Computed values

amorphous SiO2 with 4.1 OH per nm², reaction OH* + Hthd → thd* + H2O (Hthd = 2,2,6,6-tetramethyl-3,5-heptanedione (enol)), 1.45 nm² cell, gas at 10 Pa by transition-state theory on r²SCAN+rVV10 (remark: this method missed its lab check on sticking probabilities; one patch of a glass that a learned potential made; the slab has a lower form) => Arrhenius parameter Ea for the rate constant from the adsorbed state at 250 °C 1.17 eV, log10 of the prefactor of the reaction from the adsorbed state in s⁻¹ at 250 °C 12.0, log10 of the rate constant from the adsorbed state in s⁻¹ at 250 °C 0.7, log10 kr (reverse reaction, kr in s⁻¹) at 250 °C 6.9, log10 of the reactive sticking coefficient at 250 °C -6.9